Simulation summary

formula, system, functional, remark, initial-state O 1s binding-energy shift (relative to its element's mean in the defect-free film) [eV], initial-state O 1s binding-energy shift (relative to the same atom without the defect) [eV]
amorphous In-Ga-Zn oxide (In:Ga:Zn = 1:4:1), "O atom (bonded to 3 Ga and 1 Zn; 3.71 Å from the defect) at an O vacancy holding one H (charge -1; as H on metal; the missing O was bonded to 1 In, 1 Ga and 2 Zn; nearest metals Zn at 1.9 Å, Zn at 2.0 Å, Ga at 2.2 Å, In at 2.2 Å and Ga at 3.4 Å)", DFT-r2SCAN, "not checked against measurements; a learned potential made the glass; metals trap two of the electrons, and in HSE06 such forms are almost never as stable as charge +1; includes a lasting rearrangement of the glass; without the cell's charged background, about 0.2 eV higher per unit of positive charge; with the core hole its sign may differ", 0.49, 0.16
amorphous In-Ga oxide (In:Ga = 1:5), "O atom (bonded to 1 In and 2 Ga; 3.40 Å from the defect) at an O vacancy (charge 0; the missing O was bonded to 3 Ga; nearest metals Ga at 1.4 Å, Ga at 1.7 Å, Ga at 2.1 Å, Ga at 3.1 Å and Ga at 3.6 Å)", DFT-r2SCAN, not checked against measurements; a learned potential made the glass; with the core hole its sign may differ, -0.14, -0.21
amorphous In-Ga oxide (In:Ga = 1:1), "O atom (bonded to 2 In and 1 Ga; 2.80 Å from the defect) at interstitial H (charge -1; as H on metal; nearest metals Ga at 1.7 Å, In at 1.8 Å, Ga at 2.7 Å, In at 3.1 Å and Ga at 3.3 Å)", DFT-r2SCAN, "not checked against measurements; a learned potential made the glass; usually not the lowest form at this charge; includes a lasting rearrangement of the glass; without the cell's charged background, about 0.2 eV higher per unit of positive charge; with the core hole its sign may differ", -0.26, -0.09
amorphous In-Zn oxide (In:Zn = 2:1), "O atom (bonded to 3 In and 1 Zn; 2.77 Å from the defect) at an O vacancy holding one H (charge -1; as H on metal; the missing O was bonded to 2 In and 2 Zn; nearest metals Zn at 2.1 Å, Zn at 2.2 Å, In at 2.5 Å, In at 2.5 Å and In at 3.2 Å)", DFT-r2SCAN, "not checked against measurements; a learned potential made the glass; the structure isn't a minimum in HSE06; it may ionize in a larger cell; metals trap two of the electrons, and in HSE06 such forms are almost never as stable as charge +1; includes a lasting rearrangement of the glass; without the cell's charged background, about 0.2 eV higher per unit of positive charge; with the core hole its sign may differ", -0.05, -0.05
non-crystalline Ga₂O₃, "O atom (bonded to 3 Ga; 3.63 Å from the defect) at an O vacancy (charge +2; the missing O was bonded to 3 Ga; nearest metals Ga at 2.1 Å, Ga at 2.1 Å, Ga at 2.2 Å, Ga at 3.1 Å and Ga at 3.1 Å)", DFT-r2SCAN, "not checked against measurements; a learned potential made the glass; without the cell's charged background, about 0.2 eV higher per unit of positive charge; with the core hole its sign may differ", 0.30, 0.21
amorphous Ga-Zn oxide (Ga:Zn = 2:1), "O atom (bonded to 2 Ga and 1 Zn; 3.02 Å from the defect) at interstitial H (charge +1; as a hydroxyl; nearest metals Ga at 2.4 Å, Ga at 2.5 Å, Zn at 2.5 Å, Ga at 2.6 Å and Ga at 3.4 Å)", DFT-r2SCAN, "not checked against measurements; a learned potential made the glass; includes a lasting rearrangement of the glass; without the cell's charged background, about 0.2 eV higher per unit of positive charge; with the core hole its sign may differ", -0.56, -0.15
amorphous In-Zn-O with In:Zn = 5:1, "O atom (bonded to 5 In; to 4 In without the defect; 3.98 Å from the defect) at an O vacancy (charge 0; the missing O was bonded to 2 In and 1 Zn; nearest metals Zn at 1.7 Å, In at 2.1 Å, In at 2.5 Å, Zn at 2.7 Å and In at 3.0 Å)", DFT-r2SCAN, not checked against measurements; a learned potential made the glass; it may ionize in a larger cell; with the core hole its sign may differ, -0.04, 0.03
amorphous In-Ga-Zn oxide (In:Ga:Zn = 2:3:1), "O atom (bonded to 3 In and 1 Ga; 2.94 Å from the defect) at interstitial H (charge +1; as a hydroxyl; nearest metals Ga at 2.5 Å, In at 2.6 Å, In at 2.8 Å, In at 2.8 Å and In at 3.1 Å)", DFT-r2SCAN, "not checked against measurements; a learned potential made the glass; without the cell's charged background, about 0.2 eV higher per unit of positive charge; with the core hole its sign may differ", 0.03, 0.01
amorphous In-Ga-Zn oxide (In:Ga:Zn = 3:2:1), "O atom (of a hydroxyl; neighbours Ga at 2.05 Å (which has 5 O), In at 2.25 Å (3 O), In at 2.28 Å (6 O); H at 1.021 Å; 1.02 Å from the defect) at interstitial H (charge -1; as a hydroxyl; nearest metals Ga at 2.3 Å, Ga at 2.5 Å, In at 2.6 Å, In at 3.1 Å and In at 3.2 Å)", DFT-r2SCAN, "not checked against measurements; a learned potential made the glass; metals trap two of the electrons, and in HSE06 such forms are almost never as stable as charge +1; includes a lasting rearrangement of the glass; without the cell's charged background, about 0.2 eV higher per unit of positive charge; with the core hole its sign may differ", 0.25, 0.20
amorphous In-Zn-O with In:Zn = 1:2, "O atom (bonded to 2 In and 2 Zn; to 1 In and 3 Zn without the defect; 2.90 Å from the defect) at interstitial H (charge -1; as a hydroxyl; nearest metals Zn at 2.3 Å, Zn at 2.5 Å, In at 2.6 Å, In at 2.6 Å and In at 2.8 Å)", DFT-r2SCAN, "not checked against measurements; a learned potential made the glass; it may ionize in a larger cell; metals trap two of the electrons, and in HSE06 such forms are almost never as stable as charge +1; includes a lasting rearrangement of the glass; without the cell's charged background, about 0.2 eV higher per unit of positive charge; with the core hole its sign may differ", -0.50, -0.34
amorphous In-Ga-O with In:Ga = 2:1, "O atom (bonded to 2 In and 1 Ga; 3.64 Å from the defect) at interstitial H (charge -1; as H on metal; nearest metals In at 1.8 Å, Ga at 2.5 Å, Ga at 2.8 Å, Ga at 2.9 Å and Ga at 3.0 Å)", DFT-r2SCAN, "not checked against measurements; a learned potential made the glass; usually not the lowest form at this charge; includes a lasting rearrangement of the glass; without the cell's charged background, about 0.2 eV higher per unit of positive charge; with the core hole its sign may differ", 0.27, 0.09